Computed values

| Crystal | Space group | System | Method | Remark | Result |
|---|---|---|---|---|---|
| MnB2GeO6 | R-3 | AFM, alternating (10-11) planes | DFT (r2SCAN) | - | density 4.444 g/cm³; mean distance to the nearest neighbour 1.511 Å |
| C14H4I6N4 | P-1 | - | PET-MAD-S 1.6+D3(BJ) (machine-learned potential) | - | volume 18.6 Å³/atom |
| NdCuIn3 | I4mm | - | PBEsol+SOC | - | net moment 0.70 μB/atom |
| manganese dihydride (MnH2) | I4/mmm | - | DFT (r2SCAN) | not the ground state | volume 7.1 Å³/atom |
| WMo6 | C2/m | - | PET-OMat-S (machine-learned potential) | without LO-TO splitting | top optical phonon 246 cm-1 |
| PdGa2F8 | C2/m | pressure: 2 GPa | SCAN0 | - | calculated band gap 3.96 eV |
| stannite-type CZTS | - | +2.25% [110] uniaxial strain, lateral dimensions fixed | hybrid DFT (HSE06) | - | mean distance to the nearest neighbour 2.355 Å; shortest distance from S to its first shell of neighbours 2.340 Å; longest distance from S to its first shell of neighbours 2.432 Å |
| HfTiGe | P-62m | +2% [11-20] uniaxial strain, lateral dimensions fixed | DFT (r2SCAN) | - | density of states within about 0.2 eV of the Fermi level 0.462 states/eV per atom; energy relative to the unstrained cell 5.394 meV/atom; uniaxial stress, positive in tension 5.047 GPa |